r2SCAN+rVV10 predicts that a shorted capacitor of polar (Pca21) Hf0.5Zr0.5O2 (001) on Ti-ended TiN(111) and under Nb-ended NbN(111) (8 cation planes thick, ordered alloy, rock-salt TiN and rock-salt NbN strained to fit the film, abrupt single-domain model, polarization counted from cubic fluorite, polarized toward the top interface) (remark: not checked against measurements; an electrode reconstructed) has an E_⊥ in the film (normal to the film plane, negative if opposing P) of -3.1 MV/cm.

ωB97X-D3(BJ) predicts that the initial complex of ZrHCl₃ with AlH₃ on the gas-phase ligand-exchange pathway to ZrH₂Cl₂ + AlH₂Cl (singlet) has a MBO of the extra H–Al bond between the two reactants of 0.61 and a sum of Hirshfeld atomic charges Σq over the fragment from reactant 1 of -0.13 e.

optB88-vdW//rev-vdW-DF2 gives CH₃CCH* → CH₂CCH* + H* on the Mo/Si-terminated (110) surface of tetragonal MoSi₂ (remark: the same calculation in rev-vdW-DF2 missed its lab check) a barrier height from the adsorbed reactant to the transition state of 1.01 eV and a transition-state energy referenced to the vapour-phase reactant of -1.88 eV.

r²SCAN predicts that a free-standing 0.73 nm thick (100) film of PtAl (P213) (6 atomic layers, both faces Al/Pt-terminated and cut 0.92 Å above the next Al/Pt layer, with 4.2 O atoms/nm² adsorbed in an ordered layer on the top face, 300 K, current along the less conductive in-plane <100> axis) (remark: not checked against measurements) has a ballistic Landauer conductance per unit width at μ − E_F = -0.2 eV of 3.13 G₀/nm, a ballistic Landauer conductance per unit width at μ − E_F = -0.1 eV of 2.79 G₀/nm, a ballistic Landauer conductance per unit width at μ − E_F = +0.1 eV of 2.38 G₀/nm and a ballistic Landauer conductance per unit width at μ − E_F = +0.2 eV of 1.88 G₀/nm.

r2SCAN+rVV10 predicts that P21/c ZrO₂ co-doped with 6.25% Al on the cation sublattice and 3.12% Cl on the anion sublattice (stress-free, one quasi-random Zr30Al2O62Cl2 cell) has an effective coordination number around Cl of 2.8 and an average bond length l_av of Cl of 2.405 Å.

r2SCAN with half a core hole gives an O atom (neighbours Ga at 1.95 Å (which has 4 O), Ga at 2.00 Å (4 O), In at 2.07 Å (4 O), Zn at 2.11 Å (5 O); 2.44 Å from the defect) at an O vacancy (charge +2; the missing O was bonded to 2 In, 1 Ga and 1 Zn; nearest metals Zn at 2.0 Å, In at 2.4 Å, Ga at 2.6 Å, In at 2.8 Å and Zn at 3.2 Å) in amorphous InGaZnO4 (cooled at 3 K/ps) (1 eV broadening, energy scale calibrated to ZnO's measured peak) (remark: not checked against measurements; a learned potential made the glass) an absolute height of the 1st of 4 peaks in the oxygen K-edge absorption spectrum of 0.69 Mb, a maximum cross-section σ_max of O K-edge absorption peak 2 of 4 of 1.18 Mb, an O K-edge XANES peak cross-section (peak 3 of 4) of 1.01 Mb and a maximum cross-section of the 4th of 4 peaks in the O K-edge absorption spectrum of 0.66 Mb.

optB88-vdW on rev-vdW-DF2 geometries predicts that an ordered monolayer of the carboxylic acid C12H24O2 (R-COOH → RCOO* + H*, R = undecyl, H* on a surface anion) on bare GaN(10-10) (2.43 molecules per nm², 2 per cell) (remark: not checked against measurements) has a grafting energy per molecule from the vapour onto the ungrafted surface (favourable when negative) of -4.64 eV.

HSE predicts that Si on Hf's site next to Zr on Hf's site in HfO2 (Pca21) (charge +1, spin 1/2, about C1 symmetry, nucleus: O with 1 Si at 1.87 Å and 2 Hf at 2.10 to 2.23 Å, 2.22 Å from the atom with the most spin) (remark: the electron may be partly the host's own) has a ¹⁷O principal hyperfine coupling constant (smallest in magnitude) of -8.66 MHz, a principal component of A(¹⁷O) with the second-largest magnitude of -9.32 MHz, a principal component of A(¹⁷O) with the largest absolute value of -139 MHz and an A_iso^core(¹⁷O) of 36.8 MHz.